Relaxed structures from a DFT study of an O vacancy near the interface of Al2SiO5 on GaN(0001)

They can include metastable forms and reference structures, such as a clean host or a free molecule. Learned potentials proposed many of the starting structures, and made any amorphous part.

A periodic cell (Al30Ga75H4N75O75Si15, charge +2), relaxed in r2SCAN:
274
Lattice="11.4785 0 0 -0.4415 11.47 0 0.5053 -0.5656 23.5528" pbc="T T T"
N 3.601 0.936 0.023
N 0.994 10.14 0.03
N 0.491 1.665 0.072
N 2.709 3.978 0.096
N 8.086 5.541 0.077
N 10.29 7.845 0.059
N 7.231 8.579 0.051
N 9.383 10.86 0.083
Ga 8.465 0.701 0.525
Ga 5.405 1.492 0.477
Ga 7.599 3.729 0.572
Ga 4.523 4.516 0.582
Ga 1.428 5.316 0.639
Ga 9.877 6.01 0.62
Ga 6.691 6.806 0.638
Ga 3.619 7.537 0.559
Ga 5.859 9.826 0.58
Ga 2.808 10.574 0.606
Ga 2.263 2.206 0.696
Ga 10.728 3.005 0.692
Ga 0.586 8.337 0.666
Ga 8.932 9.068 0.724
Ga -0.332 11.38 0.722
N 8.46 0.69 2.498
N 5.397 1.453 2.47
N 7.597 3.745 2.535
N 3.607 7.571 2.549
N 5.839 9.885 2.541
N 2.292 2.202 2.62
N 10.691 2.989 2.621
N 4.511 4.504 2.557
N 1.42 5.305 2.589
N 9.817 6.045 2.577
N 6.713 6.812 2.593
N 0.549 8.343 2.6
N 8.932 9.103 2.642
N 2.748 10.63 2.564
N -0.358 11.387 2.641
Ga 6.702 0.192 3.18
Ga 3.645 0.938 3.198
Ga 8.906 2.47 3.189
Ga 5.828 3.232 3.172
Ga 2.747 4.009 3.197
Ga 11.137 4.781 3.228
Ga 8.035 5.534 3.195
Ga 4.937 6.295 3.183
Ga 1.873 7.073 3.241
Ga 10.258 7.825 3.237
Ga 7.143 8.596 3.216
Ga 4.07 9.35 3.186
Ga 0.992 10.126 3.241
Ga 9.337 10.899 3.232
Ga 0.53 1.707 3.256
N 6.695 0.192 5.15
N 5.813 3.241 5.141
N 4.927 6.308 5.15
N 3.618 0.949 5.165
N 0.521 1.713 5.199
N 8.903 2.473 5.151
N 2.724 4.006 5.16
N 11.122 4.776 5.174
N 8.019 5.544 5.157
N 1.848 7.076 5.189
N 10.234 7.845 5.188
N 7.126 8.608 5.175
N 4.053 9.365 5.157
N 0.964 10.137 5.191
N 9.331 10.903 5.181
Ga 11.541 -0.068 5.812
Ga 8.451 0.703 5.809
Ga 5.376 1.466 5.795
Ga 2.292 2.227 5.807
Ga 10.668 2.991 5.791
Ga 7.578 3.755 5.771
Ga 4.488 4.527 5.775
Ga 1.411 5.285 5.798
Ga 9.79 6.049 5.779
Ga 6.683 6.82 5.791
Ga 3.62 7.583 5.803
Ga 0.526 8.352 5.814
Ga 8.888 9.115 5.805
Ga 5.805 9.881 5.807
Ga 2.735 10.637 5.81
N 7.572 3.763 7.732
N 4.467 4.541 7.736
N 9.788 6.05 7.725
N 11.508 -0.059 7.771
N 8.441 0.705 7.778
N 5.362 1.473 7.763
N 2.272 2.227 7.784
N 10.664 2.995 7.75
N 1.402 5.293 7.753
N 6.664 6.835 7.764
N 3.607 7.588 7.763
N 0.514 8.367 7.77
N 8.865 9.118 7.773
N 5.783 9.888 7.787
N 2.711 10.639 7.782
Ga 5.791 3.281 8.346
Ga 8.012 5.563 8.323
Ga 10.211 7.839 8.336
Ga 6.678 0.199 8.394
Ga 3.601 0.949 8.398
Ga 0.492 1.715 8.393
Ga 8.901 2.497 8.37
Ga 2.718 4.024 8.394
Ga 11.115 4.78 8.354
Ga 4.902 6.306 8.423
Ga 1.845 7.079 8.376
Ga 7.101 8.612 8.42
Ga 4.02 9.352 8.429
Ga 0.926 10.166 8.392
Ga 9.309 10.891 8.424
N 8.907 2.514 10.341
N 5.782 3.311 10.291
N 11.126 4.78 10.317
N 8.023 5.594 10.262
N 1.83 7.095 10.328
N 10.209 7.833 10.272
N 6.663 0.207 10.397
N 3.6 0.947 10.376
N 0.473 1.708 10.375
N 2.701 4.032 10.377
N 4.878 6.301 10.401
N 7.052 8.63 10.435
N 3.988 9.341 10.421
N 0.873 10.201 10.362
N 9.257 10.884 10.41
Ga 7.562 3.828 10.836
Ga 0.485 8.376 10.809
Ga 5.362 1.53 10.904
Ga 2.254 2.233 10.907
Ga 1.39 5.333 10.948
Ga 9.793 6.063 10.854
Ga 6.657 6.796 10.949
Ga 11.435 -0.051 11.041
Ga 8.428 0.75 10.979
Ga 10.668 3.024 10.964
Ga 4.46 4.531 11.044
Ga 8.874 9.057 11.034
Ga 5.713 9.917 10.959
Ga 2.649 10.631 11.009
Ga 3.554 7.556 11.131
H 9.069 8.743 12.521
O 5.507 1.899 12.734
O 7.596 3.873 12.686
O 9.819 5.726 12.726
O 6.815 6.426 12.741
O 0.626 8.409 12.65
O 2.254 2.07 12.78
O 2.537 10.361 12.805
O 11.039 0.345 12.929
O 8.301 1.083 12.86
O 11.108 3.152 12.87
O 4.154 4.181 12.924
O 1.18 5.506 12.867
O 3.477 7.216 12.934
O 5.155 10.342 13.223
Al 7.124 2.329 13.403
Al 0.609 1.752 13.485
Al 11.152 4.816 13.478
Al 8.215 5.442 13.503
Al 3.909 2.184 13.578
Al 9.435 0.172 13.924
Al 2.23 6.537 13.884
O 7.881 10.11 13.955
Si 3.584 10.654 13.976
Si 0.15 8.478 14.104
O 3.917 0.699 14.446
Al 6.356 6.946 14.388
Si 6.273 10.061 14.425
Si 4.299 4.664 14.48
O 10.276 9.006 14.588
O 8.142 6.98 14.678
O 8.742 4.439 14.853
O 5.576 5.491 14.916
O 6.052 8.545 14.868
Al 8.585 8.658 14.924
O 0.987 7.424 14.981
O 7.038 2.405 15.087
O 4.073 3.154 15.13
O 2.981 5.447 15.121
O 0.812 1.687 15.154
O 11.22 5.135 15.271
O 3.372 9.811 15.34
O 9.649 0.678 15.53
O 6.489 -0.353 15.561
Si 9.774 4.642 15.998
O 0.69 10.363 16.34
Al 1.097 0.632 16.43
Al 11.532 6.6 16.544
O 8.464 9.32 16.471
Si 6.674 2.515 16.596
O 10.135 3.216 16.719
Al 3.596 2.361 16.785
O 1.912 3.398 16.922
Al 2.947 10.474 16.911
O 2.775 0.753 17.025
O 5.318 1.653 16.99
Al 2.849 4.995 17.007
O 9.738 5.989 16.963
Al 9.515 1.321 17.108
Al 6.237 0.012 17.199
O 6.772 3.921 17.314
O 1.524 6.138 17.388
O 11.193 8.095 17.353
O 7.64 1.388 17.509
Al 0.312 3.104 17.517
O 3.939 6.486 17.581
Si 0.523 9.411 17.667
O 11.444 1.295 17.789
O 4.075 3.843 17.76
O 6.768 6.767 17.784
O 2.162 9.029 17.837
Si 8.291 9.647 17.998
O 4.359 10.717 17.993
O 6.709 10.132 18.172
O 9.502 -0.327 18.319
Al 8.493 6.625 18.274
Al 2.518 7.338 18.372
Si 5.324 6.781 18.473
Al 5.602 4.03 18.634
O 8.66 8.32 18.836
O 11.388 4.076 18.895
O 0.079 10.281 18.925
O 9.284 2.467 19.082
Al 10.954 0.131 19.23
O 4.774 8.152 19.161
Al 5.285 9.799 19.174
O 8.895 5.198 19.27
Al 7.674 1.81 19.499
Si 9.89 3.98 19.503
O 5.356 5.534 19.548
O 6.264 2.805 19.672
O 2.094 6.995 19.971
O 7.27 0.278 20.211
O 10.766 0.897 20.883
O 5.385 9.982 20.966
O 10.302 3.693 21.119
O 1.742 -0.379 21.277
O 7.902 2.328 21.304
O 1.495 2.571 21.32
O 2.351 4.746 21.286
O 9.389 7.215 21.32
O 6.317 7.517 21.316
O 2.932 9.065 21.346
O 8.055 9.76 21.323
O 4.683 2.736 21.419
Si 2.378 6.384 21.446
O 0.211 8.659 21.426
Si 6.329 3.029 21.525
O 6.722 4.583 21.509
Al 5.623 5.902 21.527
O 0.357 6.046 21.46
O 4.02 6.709 21.503
Si 6.802 10.746 21.468
Al 0.535 4.228 21.604
Al 4.589 8.449 21.615
Al 9.588 2.123 21.663
Al 7.928 8.064 21.711
Al 0.9 1.005 21.773
Al 3.107 3.246 21.799
Si 1.511 9.592 21.806
Si 10.881 7.309 21.855
H 4.045 0.363 22.555
H 8.523 4.995 22.608
H 9.887 10.218 22.616
N 7.194 -0.371 23.239
N 6.362 2.693 23.4
N 2.31 6.536 23.371
N 9.512 1.914 23.502
N 11.697 4.17 23.514
N 5.46 5.728 23.54
N 4.628 8.755 23.518

A periodic cell (Al30Ga75H4N75O75Si15, charge +2), relaxed in r2SCAN:
274
Lattice="11.4785 0 0 -0.4415 11.47 0 0.5053 -0.5656 23.5528" pbc="T T T"
N 3.617 0.947 0.026
N 1.009 10.151 0.044
N 0.506 1.679 0.066
N 2.735 3.99 0.09
N 8.105 5.562 0.074
N 10.303 7.864 0.056
N 7.254 8.603 0.069
N 9.4 10.88 0.084
Ga 8.487 0.735 0.508
Ga 5.419 1.512 0.473
Ga 7.623 3.744 0.553
Ga 4.549 4.527 0.576
Ga 1.449 5.327 0.631
Ga 9.894 6.03 0.617
Ga 6.71 6.825 0.643
Ga 3.642 7.549 0.554
Ga 5.873 9.845 0.583
Ga 2.826 10.583 0.607
Ga 2.276 2.22 0.689
Ga 10.741 3.02 0.677
Ga 0.6 8.348 0.668
Ga 8.955 9.092 0.735
Ga -0.316 11.398 0.723
N 8.465 0.714 2.492
N 5.399 1.472 2.47
N 7.602 3.764 2.527
N 5.843 9.904 2.547
N 0.085 -0.065 2.647
N 2.294 2.221 2.618
N 10.69 3.01 2.615
N 4.518 4.521 2.555
N 1.422 5.323 2.586
N 9.818 6.068 2.58
N 6.717 6.832 2.602
N 3.61 7.587 2.552
N 0.548 8.36 2.606
N 2.751 10.646 2.569
N 8.937 9.126 2.656
Ga 6.706 0.214 3.177
Ga 3.646 0.956 3.197
Ga 0.528 1.729 3.249
Ga 8.906 2.492 3.188
Ga 5.832 3.25 3.169
Ga 2.751 4.028 3.19
Ga 11.136 4.801 3.224
Ga 8.038 5.55 3.197
Ga 4.939 6.312 3.184
Ga 1.873 7.091 3.24
Ga 10.259 7.844 3.248
Ga 7.146 8.616 3.222
Ga 4.072 9.367 3.188
Ga 0.993 10.143 3.243
Ga 9.336 10.924 3.237
N 5.801 3.259 5.141
N 6.684 0.211 5.151
N 3.605 0.968 5.167
N 0.504 1.738 5.197
N 8.885 2.495 5.157
N 2.714 4.032 5.155
N 11.102 4.801 5.176
N 8.007 5.562 5.167
N 4.916 6.326 5.155
N 1.831 7.101 5.193
N 10.216 7.867 5.208
N 7.117 8.629 5.188
N 4.042 9.386 5.161
N 0.951 10.156 5.2
N 9.317 10.927 5.199
Ga 11.533 -0.043 5.811
Ga 8.429 0.727 5.82
Ga 5.365 1.484 5.796
Ga 2.277 2.252 5.794
Ga 10.65 3.016 5.79
Ga 7.558 3.774 5.782
Ga 4.478 4.544 5.779
Ga 1.394 5.306 5.791
Ga 9.771 6.07 5.794
Ga 6.669 6.84 5.795
Ga 3.606 7.605 5.803
Ga 0.508 8.375 5.825
Ga 8.872 9.139 5.819
Ga 5.791 9.903 5.812
Ga 2.723 10.655 5.817
N 7.533 3.782 7.75
N 4.449 4.554 7.745
N 1.367 5.317 7.744
N 11.495 -0.029 7.78
N 8.4 0.73 7.801
N 5.339 1.484 7.763
N 2.24 2.258 7.764
N 10.628 3.025 7.751
N 9.75 6.081 7.755
N 6.638 6.857 7.773
N 3.579 7.613 7.759
N 0.473 8.394 7.795
N 8.833 9.152 7.816
N 5.758 9.906 7.792
N 2.686 10.659 7.794
Ga 7.969 5.577 8.349
Ga 6.63 0.206 8.442
Ga 3.567 0.987 8.379
Ga 0.467 1.757 8.386
Ga 8.868 2.526 8.382
Ga 5.756 3.278 8.376
Ga 2.687 4.051 8.383
Ga 11.086 4.807 8.363
Ga 4.87 6.328 8.423
Ga 1.819 7.098 8.371
Ga 10.177 7.863 8.356
Ga 7.049 8.629 8.429
Ga 4.003 9.37 8.448
Ga 0.905 10.19 8.412
Ga 9.295 10.948 8.404
N 3.532 1 10.342
N 5.727 3.279 10.336
N 11.074 4.823 10.325
N 7.956 5.593 10.293
N 1.783 7.112 10.303
N 6.594 0.198 10.437
N 0.432 1.764 10.36
N 8.867 2.534 10.354
N 2.656 4.067 10.35
N 4.837 6.331 10.388
N 10.131 7.883 10.354
N 3.968 9.359 10.422
N 0.852 10.229 10.407
N 9.255 10.952 10.441
N 7.016 8.643 10.489
Ga 8.803 9.151 10.799
Ga 2.206 2.291 10.905
Ga 7.502 3.816 10.869
Ga 9.722 6.074 10.881
Ga 0.464 8.389 10.857
Ga 2.659 10.674 10.936
Ga 8.351 0.78 10.973
Ga 5.27 1.509 10.968
Ga 10.623 3.062 10.979
Ga 4.419 4.555 11.03
Ga 1.354 5.358 10.951
Ga 6.597 6.799 10.998
Ga 11.452 0.026 11.068
Ga 3.503 7.578 11.119
Ga 5.659 9.908 11.181
O 0.453 8.245 12.633
O 7.452 3.773 12.718
O 9.69 5.715 12.727
O 2.133 2.131 12.781
O 4.133 4.343 12.838
O 6.693 6.388 12.783
O 2.912 10.838 12.755
O 8.222 1.007 12.853
O 5.264 1.657 12.893
O 11.008 3.214 12.882
O 1.17 5.456 12.858
O 3.349 7.365 12.924
O 11.107 0.444 12.963
O 5.62 9.882 13.06
Al 6.977 2.199 13.415
H 7.441 9.967 13.363
Al 11.089 4.894 13.465
Al 8.076 5.394 13.5
O 8.42 9.898 13.499
Al 0.527 1.912 13.62
Al 3.599 1.666 13.697
Al 9.49 0.168 13.832
Al 2.269 6.441 13.883
Si 0.531 8.731 14.135
Si 2.226 10.415 14.153
Si 4.336 4.472 14.413
Al 6.245 6.873 14.493
Si 5.159 9.729 14.622
O 2.444 0.507 14.676
O 8.016 7.114 14.652
O 10.545 8.89 14.721
O 8.662 4.534 14.884
O 5.65 5.247 14.905
Al 8.84 8.644 14.859
O 4.012 2.901 14.994
O 1.156 7.403 14.961
O 7.114 2.315 15.079
O 3.075 5.335 15.096
O 5.39 8.224 15.089
O 3.5 10.014 15.218
O 11.209 5.129 15.252
O 9.672 0.64 15.438
O 0.609 2.104 15.358
O 5.902 10.875 15.451
Si 9.74 4.69 15.995
Al 1.339 0.774 16.261
O 8.436 9.427 16.302
Al 0.138 6.689 16.43
O 0.99 10.476 16.489
Si 6.792 2.493 16.59
O 10.031 3.227 16.664
O 5.409 1.655 16.937
Al 3.715 2.456 16.86
O 9.772 6.081 16.898
Al 9.605 1.294 17.02
O 2.082 3.443 16.989
Al 2.951 5.056 16.976
Al 6.326 -0.036 17.082
O 2.91 0.881 17.148
Al 2.957 10.579 17.072
Al 0.359 3.083 17.187
O 6.984 3.885 17.309
O 1.577 6.161 17.331
O 7.714 1.317 17.45
O 11.332 8.156 17.354
O 4.308 3.969 17.62
O 3.979 6.562 17.622
O 11.496 1.289 17.679
O 6.809 6.727 17.767
Si 0.631 9.46 17.751
O 2.272 9.061 17.93
Si 8.365 9.664 17.86
O 4.456 10.741 17.986
O 6.789 10.132 18.092
O 9.591 -0.337 18.224
Al 8.557 6.623 18.222
Al 2.507 7.326 18.367
Si 5.381 6.838 18.492
Al 5.79 4.122 18.587
O 11.425 4.009 18.658
O 8.748 8.336 18.681
O 0.139 10.323 18.984
Al 11.015 0.208 19.146
O 9.326 2.414 19.075
O 8.976 5.172 19.187
O 4.932 8.219 19.207
Al 5.424 9.881 19.198
Si 9.985 3.942 19.368
Al 7.704 1.781 19.463
O 6.322 2.833 19.635
O 5.427 5.572 19.556
O 2.116 6.994 19.971
O 7.224 0.242 20.15
O 10.819 0.907 20.846
O 10.392 3.695 21.01
O 5.393 10.006 21.007
O 1.824 -0.361 21.307
O 7.922 2.273 21.283
O 1.537 2.582 21.329
O 2.376 4.762 21.294
O 9.407 7.252 21.303
O 8.063 9.783 21.317
O 4.721 2.747 21.394
Si 2.411 6.402 21.45
O 6.353 7.525 21.351
O 0.229 8.684 21.432
O 2.943 9.027 21.37
Si 6.367 3.031 21.498
O 6.772 4.582 21.505
Al 5.666 5.905 21.52
O 0.375 6.065 21.463
O 4.056 6.707 21.499
Si 6.812 10.77 21.476
Al 9.636 2.149 21.592
Al 0.569 4.243 21.603
Al 4.621 8.451 21.599
Al 7.952 8.091 21.734
Al 0.935 1.012 21.756
Al 3.144 3.259 21.788
Si 10.899 7.329 21.848
Si 1.538 9.599 21.819
H 4.054 0.367 22.558
H 8.536 5.021 22.606
H 9.91 10.235 22.618
N 7.216 -0.344 23.241
N 6.387 2.704 23.389
N 2.333 6.551 23.374
N 9.539 1.943 23.457
N 11.712 4.188 23.509
N 5.486 5.737 23.54
N 4.648 8.765 23.519

A periodic cell (Al30Ga75H4N75O75Si15, charge +2), relaxed in r2SCAN:
274
Lattice="11.4785 0 0 -0.4415 11.47 0 0.5053 -0.5656 23.5528" pbc="T T T"
N 3.625 0.954 0.026
N 7.255 8.597 0.049
N 1.016 10.155 0.037
N 0.515 1.678 0.062
N 2.736 3.994 0.105
N 8.114 5.564 0.074
N 10.313 7.866 0.063
N 9.406 10.88 0.078
Ga 8.496 0.741 0.489
Ga 5.431 1.513 0.471
Ga 7.638 3.745 0.552
Ga 4.552 4.531 0.587
Ga 1.452 5.332 0.642
Ga 9.901 6.033 0.624
Ga 6.716 6.825 0.641
Ga 3.642 7.553 0.563
Ga 5.884 9.845 0.579
Ga 2.832 10.591 0.608
Ga 2.282 2.221 0.695
Ga 10.751 3.017 0.677
Ga 0.608 8.354 0.674
Ga 8.953 9.091 0.725
Ga -0.309 11.399 0.721
N 8.483 0.717 2.48
N 5.415 1.472 2.47
N 7.622 3.763 2.527
N 5.861 9.901 2.545
N 2.309 2.218 2.624
N 10.709 3.008 2.614
N 4.532 4.52 2.567
N 1.436 5.319 2.594
N 9.838 6.063 2.584
N 6.735 6.828 2.6
N 3.627 7.586 2.559
N 0.568 8.359 2.609
N 8.951 9.121 2.647
N 2.767 10.646 2.569
N -0.338 11.404 2.644
Ga 6.726 0.213 3.17
Ga 3.663 0.955 3.198
Ga 8.927 2.491 3.188
Ga 5.854 3.249 3.171
Ga 2.764 4.024 3.2
Ga 11.154 4.795 3.235
Ga 8.057 5.549 3.199
Ga 4.959 6.312 3.19
Ga 1.89 7.086 3.246
Ga 10.278 7.842 3.245
Ga 7.163 8.611 3.221
Ga 4.089 9.366 3.188
Ga 1.01 10.142 3.245
Ga 9.353 10.922 3.226
Ga 0.544 1.726 3.257
N 6.711 0.208 5.147
N 5.833 3.255 5.147
N 3.63 0.962 5.169
N 0.528 1.733 5.205
N 8.918 2.496 5.158
N 2.734 4.021 5.168
N 11.134 4.791 5.188
N 8.039 5.559 5.168
N 4.947 6.322 5.163
N 1.862 7.086 5.197
N 10.251 7.858 5.202
N 7.143 8.619 5.186
N 4.066 9.38 5.162
N 0.978 10.149 5.199
N 9.344 10.923 5.182
Ga 11.557 -0.052 5.812
Ga 8.463 0.725 5.808
Ga 5.388 1.479 5.793
Ga 2.301 2.239 5.808
Ga 10.68 3.01 5.81
Ga 7.594 3.775 5.786
Ga 4.501 4.538 5.775
Ga 1.421 5.299 5.815
Ga 9.806 6.064 5.798
Ga 6.704 6.831 5.806
Ga 3.632 7.597 5.803
Ga 0.544 8.363 5.827
Ga 8.906 9.132 5.807
Ga 5.82 9.896 5.802
Ga 2.747 10.65 5.819
N 4.471 4.544 7.737
N 11.525 -0.046 7.772
N 8.445 0.733 7.779
N 5.363 1.483 7.766
N 2.271 2.232 7.786
N 10.667 3.017 7.783
N 7.582 3.789 7.76
N 1.403 5.303 7.78
N 9.802 6.067 7.755
N 6.688 6.84 7.795
N 3.613 7.598 7.762
N 0.535 8.369 7.788
N 8.885 9.136 7.778
N 5.793 9.899 7.784
N 2.718 10.645 7.798
Ga 5.798 3.288 8.348
Ga 6.682 0.211 8.387
Ga 3.598 0.96 8.405
Ga 0.495 1.725 8.405
Ga 8.901 2.517 8.397
Ga 2.72 4.023 8.396
Ga 11.12 4.801 8.4
Ga 8.043 5.577 8.373
Ga 4.903 6.312 8.408
Ga 1.865 7.083 8.412
Ga 10.232 7.859 8.357
Ga 7.119 8.634 8.413
Ga 4.032 9.356 8.43
Ga 0.928 10.168 8.411
Ga 9.322 10.921 8.409
N 5.785 3.307 10.293
N 10.235 7.87 10.293
N 6.656 0.218 10.388
N 3.58 0.954 10.393
N 0.454 1.719 10.39
N 8.888 2.543 10.386
N 2.696 4.009 10.369
N 11.118 4.808 10.396
N 8.075 5.612 10.359
N 4.876 6.296 10.373
N 1.866 7.077 10.373
N 7.073 8.658 10.429
N 4.002 9.333 10.425
N 0.868 10.199 10.384
N 9.266 10.938 10.377
Ga 5.346 1.528 10.9
Ga 2.226 2.229 10.939
Ga 7.542 3.845 10.89
Ga 9.844 6.135 10.943
Ga 6.656 6.826 10.899
Ga 0.529 8.377 10.892
Ga 8.417 0.761 10.972
Ga 10.656 3.034 10.99
Ga 4.454 4.522 11.012
Ga 1.419 5.308 11.002
Ga 8.894 9.12 11.003
Ga 5.718 9.932 10.958
Ga 2.652 10.626 11.002
Ga 11.435 -0.044 11.067
Ga 3.591 7.549 11.167
H 9.181 9.019 12.494
O 7.36 3.838 12.742
O 6.577 6.483 12.677
O 0.674 8.18 12.71
O 5.439 1.806 12.752
O 2.148 2.051 12.829
O 2.497 10.271 12.768
O 8.243 1.008 12.869
O 11.032 3.168 12.901
O 4.11 4.112 12.868
O 1.358 5.302 12.924
O 10.996 0.344 12.961
O 10.354 6.223 12.967
O 3.623 7.185 13.03
O 5.088 10.356 13.214
Al 7.044 2.219 13.424
Al 0.503 1.762 13.557
Al 3.837 2.127 13.565
Al 11.262 4.763 13.626
Si 11.076 7.586 13.709
Al 7.494 5.301 13.837
Al 9.368 0.037 13.909
Al 2.215 6.564 13.889
O 7.769 9.983 13.964
Si 3.49 10.603 13.966
Al 5.917 7.096 14.216
O 3.773 0.648 14.426
Si 4.284 4.593 14.411
Si 6.174 10.074 14.444
O 10.057 8.487 14.473
O 8.918 4.591 14.569
O 5.689 5.348 14.699
O 7.682 6.916 14.736
O 0.662 6.976 14.864
Al 8.409 8.485 14.972
O 5.783 8.612 14.955
O 7.074 2.505 15.093
O 4.082 3.114 15.087
O 3.107 5.503 15.118
O 0.624 1.844 15.291
O 3.321 9.787 15.346
O 6.47 -0.27 15.529
O 9.599 0.531 15.503
O 11.303 4.642 15.48
Si 9.667 4.551 15.946
O 0.698 10.372 16.385
Al 1.048 0.623 16.464
O 8.409 9.266 16.469
Si 6.674 2.515 16.609
O 9.755 3.067 16.586
Al 11.508 6.569 16.589
Al 3.575 2.391 16.79
O 1.998 3.425 16.801
O 9.681 5.986 16.793
Al 0.253 3.141 16.869
Al 2.872 10.479 16.899
O 2.742 0.783 16.993
O 5.298 1.674 16.965
Al 2.881 5.013 17.006
Al 9.464 1.252 17.055
Al 6.197 0.018 17.189
O 6.782 3.937 17.299
O 1.562 6.168 17.355
O 11.191 8.063 17.415
O 7.6 1.367 17.509
O 3.963 6.512 17.582
O 11.352 1.292 17.688
Si 0.495 9.407 17.694
O 4.104 3.868 17.76
O 6.76 6.753 17.796
O 2.141 9.039 17.869
Si 8.255 9.631 17.994
O 4.316 10.727 17.974
Al 8.491 6.621 18.233
O 6.671 10.135 18.163
O 9.466 -0.352 18.3
O 11.309 4.048 18.377
Al 2.523 7.353 18.363
Si 5.327 6.798 18.497
Al 5.623 4.06 18.637
O 8.634 8.306 18.836
O 0.044 10.307 18.934
O 9.309 2.418 19.078
Al 10.929 0.189 19.168
O 8.967 5.178 19.159
O 4.776 8.166 19.189
Al 5.247 9.822 19.171
Si 9.988 3.945 19.282
Al 7.691 1.824 19.496
O 5.354 5.549 19.57
O 6.292 2.834 19.665
O 2.123 6.989 19.963
O 7.276 0.308 20.225
O 10.809 0.915 20.852
O 10.471 3.707 20.908
O 5.387 10.006 20.964
O 1.801 -0.364 21.284
O 7.948 2.38 21.289
O 1.545 2.584 21.335
O 2.382 4.765 21.298
O 9.414 7.222 21.321
O 6.334 7.534 21.323
O 8.062 9.773 21.316
O 4.726 2.778 21.422
O 0.228 8.684 21.431
O 2.945 9.049 21.357
Si 6.373 3.064 21.521
O 6.762 4.619 21.511
Al 5.642 5.919 21.535
O 0.403 6.077 21.474
Si 2.397 6.407 21.45
O 4.04 6.723 21.522
Si 6.813 10.761 21.465
Al 9.655 2.192 21.565
Al 0.588 4.25 21.617
Al 4.613 8.461 21.615
Al 7.951 8.077 21.701
Al 0.932 1.014 21.75
Al 3.145 3.265 21.805
Si 1.534 9.605 21.812
Si 10.905 7.329 21.858
H 4.063 0.376 22.559
H 8.544 5.03 22.606
H 9.92 10.232 22.612
N 7.216 -0.352 23.237
N 9.554 1.954 23.439
N 6.396 2.713 23.399
N 2.333 6.552 23.386
N 11.714 4.188 23.509
N 5.485 5.743 23.55
N 4.652 8.772 23.523
